We ran HISS on missing oxygen atom in amorphous In-Zn oxide with an In-to-Zn atomic ratio of 1:3 (averaged over samples) (remark: a learned potential made the glass; not checked against measurements; some of its traps are shallow in r2SCAN, and may ionise in a larger cell) and found that its transition level below conduction band (+2/0, between each charge's most stable site) is -0.08 eV.
We ran HSE06 + Boltzmann transport with a constant mean free path on LaNiSn2 [Cmcm] (relaxed using the r2SCAN functional, a the shortest axis and b the longest) (remark: not checked against measurements) and found that its transverse orbital magnetoresistance Δρ/ρ (averaged over three axes, with field times mean free path at 100 T nm) is 2.1 %, its transverse orbital magnetoresistance Δρ/ρ (averaged over three axes, with field times mean free path at 1000 T nm) is 45 %, its longitudinal orbital magnetoresistance Δρ/ρ (averaged over three axes, with field times mean free path at 100 T nm) is 0.88 % and its longitudinal orbital magnetoresistance Δρ/ρ (averaged over three axes, with field times mean free path at 1000 T nm) is 17 %.
We ran ωB97M-V//PBE0-D3(BJ) on the gas-phase reaction TaCl5(AsH3) → TaCl5 + AsH3 (remark: not checked against measurements) and found that its bond dissociation enthalpy at 298 K is 45.0 kJ/mol, its Gibbs energy of reaction at 298 K and 1 bar is -1 kJ/mol, its Gibbs energy of reaction at 500 K and 1 bar is -33 kJ/mol and its Gibbs energy of reaction at 700 K and 1 bar is -64 kJ/mol.
We ran RPBE on Nb on Co's site next to a vacancy of Co in fluorite-type CoSi2 [Fm-3m] (in the lowest form on its migration path) (remark: a rival form or path lies close; not checked against measurements) and found that its relaxation volume is 8.9 Å³.
When the CH2C(C)O adsorbate on Ru(10-15) is calculated with optB88-vdW//rev-vdW-DF2 (remark: the same calculation in rev-vdW-DF2 missed its lab check), the formation energy (against CH4(g), H2O(g) and H2(g)) is 2.00 eV.
We ran transition-state theory on PBE0-D3(BJ) with Lindemann falloff on the gas-phase reaction AlH2(dmap) → AlH(CH3N(CH2)CH2CH(CH3)O) + H2 (dmap: 1-dimethylamino-2-propoxide) (remark: the same calculation in ωB97M-V missed its lab check on main-group rates) and found that its log10 of the rate constant in s⁻¹ (300 °C, in 100 Pa of N2) is -6.6.
When an O atom (bonded to 2 In and 1 Ga; 2.96 Å from the defect) at interstitial H (charge -1; as H on metal; nearest metals In at 1.8 Å, In at 2.1 Å, Zn at 2.2 Å, Zn at 2.8 Å and Ga at 3.0 Å) in In-Ga-Zn oxide (amorphous, 4:1:1 metal atomic ratio) is calculated with LAK on r2SCAN geometries (remark: such values missed their lab check; a learned potential made the glass; the structure isn't a minimum in HSE06; usually not the lowest form at this charge), the quadrupole coupling C_Q of ¹⁷O is 4.68 MHz.
We ran RPBE//rev-vdW-DF2 on adsorbed SiH3Cl on Si/Ti-terminated Ti5Si3(0001) (remark: the same calculation in rev-vdW-DF2 missed its lab check; its magnetic state may differ from rev-vdW-DF2's; the program warned about an electronic state) and found that its adsorption energy (negative if bound) is -1.71 eV and its formation energy (against SiH4(g), HCl(g) and H2(g)) is -2.39 eV.
We ran r2SCAN on an O atom (bonded to 1 In and 4 Zn; 3.44 Å from the defect) at an O vacancy holding one H (charge +1; as H on metal; the missing O was bonded to 2 In and 1 Zn; nearest metals Zn at 1.8 Å, In at 2.1 Å, In at 2.1 Å, Ga at 3.3 Å and Zn at 3.5 Å) in InGaZnO4 quenched into the amorphous state at 3 K ps⁻¹ (remark: not checked against measurements; a learned potential made the glass; without the cell's charged background, about 0.2 eV higher per unit of positive charge; with the core hole its sign may differ) and found that its initial-state O 1s binding-energy shift (relative to its element's mean in the defect-free film) is 0.42 eV and its initial-state O 1s binding-energy shift (relative to the same atom without the defect) is 0.19 eV.
We ran ωB97M-V//r2SCAN+rVV10 on the reaction Ca* + F* + Al(CH3)3(g) → Ca(CH3)* + AlF(CH3)2(g) at a top Ca atom (originally bonded to 7 F) on CaF2(111) (1.52 nm² cell) (remark: not checked against measurements) and found that its reaction energy of the ligand's uptake is 1.03 eV.
When polar orthorhombic HfO2 (space group 29) with cation-site Lu at 18.8% and compensating O vacancies on 4.69% of the O sublattice (zero stress, one Hf26Lu6O61 SQS supercell, best unconstrained minimum-energy path found for switching 32 f.u.) is calculated with PBEsol (remark: not checked against measurements; the polar phase is strongly distorted; a more distorted form of the stress-free polar phase is lower), the switching barrier is 64.6 meV per formula unit.
We ran harmonic transition-state theory on r2SCAN+rVV10//rev-vdW-DF2 on AlHCl2(ads) → AlHCl(ads) + Cl(ads) on Al3Sc(111) with mixed Al/Sc termination (remark: the same calculation in rev-vdW-DF2 missed its lab check on barriers) and found that its log10 of the forward rate constant in s⁻¹ (200 °C) is 12.0, its log10 of the forward rate constant in s⁻¹ (300 °C) is 12.1, its log10 of the forward rate constant in s⁻¹ (400 °C) is 12.1, its log10 of the backward rate constant in s⁻¹ (300 °C, per site at unit coverages) is 9.0 and its log10 of the reaction probability per collision from the gas (300 °C) is 0.0.
When a surface N atom (bonded to H and Si, and to Si of the adsorbate; accepting an H bond from N, donating an H bond to N; level with the adsorbate-free surface's top heavy atom) beside the adsorbed product of the step N-H* + SiPh(OMe)3 → N-SiPh(OMe)2* + MeOH on β-Si3N4(0001) surface with 6.0 NH2 and 6.0 NH groups per nm² (adsorbed at a surface density of 0.67 × 10¹⁴ per cm²) is calculated with r2SCAN+rVV10 (remark: the product may have lower forms), the bond length N-H is 1.03 Å, the bond length N-Si is 1.73 Å, the bond length N-Si (to the adsorbate) is 1.70 Å, the hydrogen-bond length from H to its acceptor (accepted from N) is 2.39 Å and the hydrogen-bond length from H to its acceptor (donated to N) is 1.94 Å.
We ran PBEsol on the Σ11(113)[1-10] STGB in bcc Mo (remark: the same calculation in r2SCAN missed its lab check) and found that its grain boundary energy is 1.975 J/m².
We ran HSE06 on r2SCAN+rVV10 geometries on In-substituted Al0.67Sc0.33N in the layered hexagonal phase, kept flat, with In at 12.5% cation-site occupancy (stress-free, Al26Sc16In6N48 SQS supercell, one configuration) (remark: not checked against measurements) and found that its energy relative to the wurtzite phase is 111.6 meV per formula unit.
We ran rev-vdW-DF2 on an ordered monolayer of the amine C10H6F17N (R-NH2 → RNH2*, R = 1H,1H,2H,2H-perfluorodecyl) on adsorbate-free W(110) surface (2.83 molecules/nm², 1 per cell) and found that its number of gauche bonds in the tails is 0 per cell, its mean number of bonds to the surface is 1 per molecule and its bond length from the molecule's N to the surface's W is 2.30 Å.
When diffusion of interstitial Cu in Ta [Im-3m] is calculated with PBEsol on r2SCAN geometries (remark: not checked against measurements), the solution energy at the highest saddle (against bulk Cu) is 3.81 eV.
When one Ga interstitial in hydrogenated amorphous silicon carbide, a-SiC:H, at 42% H (q = +1, E_F = E_g/2 above the VBM, average of the lowest-energy sites of all cells) is calculated with r2SCAN (remark: not checked against measurements; the glass is a bond-switching model), the solution energy (against bulk Ga) is 2.20 eV and the solution energy (against a free Ga atom) is -0.64 eV.
When the aqueous cleavage of the Si-Si bond of SiH3-SiH3 (a cluster model of silicon) by HF with acetic acid (microsolvated by 3 additional H2O, c(preassociated etchant) = 1 mol/L, direct path without an adduct) is calculated with LC-ωPBE-D3(BJ)/SMD//B3LYP-D4 (remark: this method missed its lab check), the Gibbs energy barrier at 25 °C (largest rise from the reactants or any minimum reached first) is 118.7 kJ/mol and the log10 of the Eyring rate per bond in s⁻¹ (25 °C, 1 mol/L of preassociated etchant) is -8.0.
When F on N's site in h-BN [P63/mmc] (with the pure elements as reservoirs) is calculated with HSE06 (remark: not checked against measurements), the formation energy with Fermi level in mid gap is 3.36 eV, the most stable charge with Fermi level in mid gap is 0.00 e, the formation energy with Fermi level at valence band top (charge +2) is -0.01 eV, the formation energy with Fermi level at valence band top (charge 0) is 3.36 eV and the formation energy with Fermi level at valence band top (charge -1) is 8.36 eV.
When the gas-phase ion-pair formation e⁻ + IrFCl3 → IrFCl2⁺ + Cl⁻ + e⁻ is calculated with CCSD(T)//ωB97X-D3(BJ) (remark: not checked against measurements; a ground state's spin is unsure), the thermochemical threshold energy at 0 K is 8.63 eV.
When the reaction Si-O + H2 → Si-H + H-O of one molecule with one Si-O bond in a-Si2N2O (attack at the Si of one SiO3N1 unit, 1.63 Å bond picked for low saddle-point energy, leaving O shared by 2 Si with a bridging angle of 120°) is calculated with r2SCAN on r2SCAN+rVV10 geometries (remark: the same calculation in r2SCAN+rVV10 missed its lab check on reaction energies; a learned potential made the glass; the attacked bond doesn't fully break), the reaction energy (from the free gas and the empty glass, negative if favourable) is 0.51 eV.
When the reaction Ru(tmm)(CO)3 → Ru(tmm)(CO)2* + CO (Ru(tmm)(CO)3 = tricarbonyl(trimethylenemethane)ruthenium) at a full inhibitor layer of butanethiol (bound by BuSH + OH* → C4H9S* + H2O; 3.0 per nm²), less one molecule per cell, on hydroxylated m-ZrO2(-111) with 4.5 × 10¹⁴ bridging OH/cm² (1.33 nm² surface unit cell) is calculated with ωB97M-V//r2SCAN+rVV10 (remark: not checked against measurements; other bonds change too), the reaction energy (from the separated reactants to the adsorbed products) is -0.15 eV and the reaction energy (from the separated reactants to the separated products) is 0.15 eV.
We ran HSE06 on the H interstitial in diamond-cubic Ge (using elemental reference phases for the atomic chemical potentials) (remark: an unsure finite-size correction; not checked against measurements) and found that its formation energy with Fermi level in mid gap is 1.52 eV, its most stable charge with Fermi level in mid gap is 1 e, its formation energy with Fermi level at valence band top (charge +1) is 1.14 eV and its formation energy with Fermi level at valence band top (charge -1) is 2.04 eV.